At the hybrid DFT (HSE06) level, gallium vacancy near the heterointerface of pseudomorphic Al0.5Ga0.5N grown on GaN(0001) (3.6 Å into the GaN from interface 1, the Ga face, (0001), of GaN against Al0.5Ga0.5N, at a site bonded to 4 N) (remark: one site in one model; the defect moves or rebonds away from this site; includes a wider rearrangement of the stack; this method missed its lab check; includes rebonding) shows an optical (vertical) defect level for charge +4 → +3, referenced to the valence band edge of GaN of 1.23 eV, an energy gained by relaxing the defect in charge state +3 from the geometry of charge state +4 of 1.06 eV and a mass-weighted displacement ΔQ between charge states +4 and +3 of 2.0 amu^½ Å.
At the r2SCAN+rVV10 level, the band of the rock of CH2 bonded to C and three Ru (one mode per cell) at the reacting site after the step ZnEt2 → ZnEt* + Et* on pristine Ru(0001) (1.0 nm² cell) (remark: such values missed their lab check in r2SCAN+rVV10; the product may have lower forms) shows a wave number (harmonic) of 618 cm-1 and a harmonic frequency ω of the deuterated analog (D for H) of 464 cm-1.
According to r2SCAN+rVV10, Pt_2 cluster on monolayer MoSe2 (lowest form found, unreacted with the surface) (remark: this method missed its lab check; the flat form isn't level) has an average adatom–adatom binding energy per atom of the cluster, isolated-adatom reference (positive = attractive) of 0.12 eV, an E_(N−1) + E_1 − E_N (adsorbed clusters and isolated adatom) of 0.24 eV, a ΔE per atom relative to bulk metal of 3.02 eV and an energy released per atom on forming the adsorbed cluster from free gas-phase atoms (positive if exothermic) of 3.09 eV.
At the r2SCAN-D4//ωB97X-D3(BJ) level, the gas-phase silylation reaction ZrF4 + SiHCl3 → Zr(SiCl3)F3 + HF (remark: not checked against measurements; DFT didn't confirm the whole path) shows a ΔH_TS (298 K, singlet, step 1 of 2, vs. separated reactants) of 156.4 kJ mol⁻¹.
According to TASK on r2SCAN+rVV10 geometries, a short-circuited Mo(110)/ZrO2(001)/Mo(110) capacitor with a polar Pca2_1 film (8 cation planes thick, bcc Mo strained to fit the film, abrupt single-domain model, polarization counted from cubic fluorite) (remark: not checked against measurements) has an electric field across the film thickness (negative when opposing the polarisation) of -0.1 MV/cm.
According to RPBE on r2SCAN geometries, Ti diffusion by exchange with a vacancy in cubic Mo3Al intermetallic in No. 223 (on Mo's site, paired with a vacancy of Mo) (remark: not checked against measurements) has a vacancy–solute binding energy, positive for attraction of 0.13 eV.
According to DFT-PBEsol, polar orthorhombic (Pca21) ZrO2 with Y on 6.25% of the cation sites and V on 6.25% of the cation sites (stress-free, one quasi-random Zr28Y2V2O64 cell, lowest unconstrained path found for polarization reversal in 32 formula units) (remark: not checked against measurements; the path passes a structure below both polar states; its saddle is one of uniform reversal) has an energy barrier for polarization reversal of 3.8 meV per formula unit.
At the DD-PBE0 on HSE06 geometries level, B on Si's site next to C on Si's site in 4H-SiC in P63mc (4H polytype, charge 0, spin 1/2, on the quasi-cubic site of Si and the quasi-cubic site of Si, about C1 symmetry, nucleus: Si with 4 C at 1.86 to 1.92 Å, 1.92 Å from the atom with the most spin) (remark: the isotropic part lacks core polarization) shows an isotropic part of the ²⁹Si hyperfine tensor of 28.2 MHz and a silicon-29 dipolar hyperfine coupling constant (A∥ − A_iso)/2 of 1.28 MHz.
According to DFT (r2SCAN), an In atom (bonded to 6 O at 2.15 to 2.27 Å) in amorphous In-Zn-O with In:Zn = 1:2 (defect-free, quenched sample 7) (remark: such values missed their lab check, which had only other elements; a learned potential made the glass) has a ¹¹⁵In nuclear quadrupole coupling constant (C_Q) of 88 MHz and an EFG asymmetry parameter η of 0.40.
At the DFT (LDA) level, Zr-doped wurtzite AlN with Zr on 6.25% of cation sites and charge-compensating vacancies on 2.08% of cation sites ((0001) film at +2% biaxial strain, one quasi-random Al44Zr3N48 cell, lowest unconstrained path found for polarization reversal in 48 formula units) (remark: not checked against measurements) shows an energy barrier for polarization reversal of 63.9 meV per formula unit.
At the DFT (r2SCAN) level, a Zn atom (bonded to 3 O and 1 H; to 4 O without the defect; 1.73 Å from the defect) at an O vacancy with one H 4.0 Å away (charge -1; as H on metal; the missing O was bonded to 1 Ga and 2 Zn; the metals nearest to the vacant site are Zn at 1.4 Å, Zn at 1.7 Å, Ga at 2.1 Å, Ga at 3.1 Å and Zn at 3.2 Å) in amorphous Ga-Zn oxide (Ga:Zn = 1:2) (remark: such values missed their lab check; a learned potential made the glass; metals trap two of the electrons, and in HSE06 such forms are almost never as stable as charge +1) shows a QCC C_Q for Zn-67 of -10.0 MHz and an EFG asymmetry parameter η of 0.66.
At the r2SCAN ΔSCF on r2SCAN+rVV10 geometries level, a C atom (bonded to 2 H and 2 C; one of 2 alike) of intact adsorbed butanal on dried amorphous SiO2, with strained, exposed Si and 1.4 free OH per nm² (coverage 0.69 per nm²) (remark: not checked against measurements; one small patch, and a learned potential made the glass; the surface is metastable, as it has a lower form; at best metastable, as a reacted form is lower) shows a core-level C 1s binding-energy shift (relative to C bonded to 2 H and 2 C in gaseous butanal, a mean over 2 such atoms) of 0.90 eV, an initial-state part of the C 1s shift (relative to C bonded to 2 H and 2 C in gaseous butanal, a mean over 2 such atoms) of 1.72 eV and a final-state (screening) part of the C 1s shift (relative to C bonded to 2 H and 2 C in gaseous butanal, a mean over 2 such atoms) of -0.82 eV.